Task: estimate the DFT-HSE06 result for In_Ga-Be_Ga in GaN (charge 0, spin 1/2, about C1 symmetry, nucleus: Ga with 4 N at 1.91 to 1.94 Å, 1.94 Å from the atom with the most spin).
Answer: nuclear quadrupole coupling constant (NQCC) of gallium-69 13.0 MHz, asymmetry parameter η 0.32, atomic spin population (Voronoi partitioning) -0.005 electrons, integrated s spin density inside the atomic PAW sphere -0.005 electrons, p contribution to the site's PAW-sphere spin magnetisation -0.011 electrons and d-orbital spin population in the atom's PAW sphere 0.009 electrons